Calculated properties

orthorhombic BeMo$_{2}$O$_{4}$ (Pnma) | r²SCAN+U | shear modulus of elasticity: 82 GPa | Young's modulus: 215 GPa
W8ReAl2Si6 (I4mm) | r2SCAN | density: 12.85 g/cc | decomposition energy ΔE$_{d}$ (compound minus competing phases): 36 meV per atom | cohesive energy of the solid: 6.48 eV atom⁻¹ | density of states at the Fermi level: 0.24 per eV per atom
Nd3Cu2Sc(SO4)4(TeO3)4 (P1) | r²SCAN+U | bulk modulus B: 51 GPa
hexagonal C$_{4}$Sn$_{3}$Zr$_{6}$ (P6$_{3}$/mmc) | r2SCAN | density: 7.10 g/cc | decomposition energy ΔE$_{d}$ (compound minus competing phases): 40 meV per atom | cohesive energy of the solid: 6.56 eV atom⁻¹ | density of states at the Fermi level: 0.27 per eV per atom
NaGaTe2 (I4/mcm) | r2SCAN | magnetization M: 0.0 μB per atom
PbLa7GaAl7O24 (P1), (10-1) surface | r2SCAN | surface energy γ: 1.5 J/m^2
RbAgIn2O4 (P63/mmc) | r2SCAN | ΔE for the lowest-energy site swap of two unlike atoms: 1.39 eV
perovskite yttrium scandate, $\mathrm{H_{i}}$ | r2SCAN | E$_{b}$ of one added H atom: -2.96 eV | ΔV on adding one H atom: 2.8 Å3 | net spin moment change of the simulation cell after inserting one hydrogen atom: 1 μB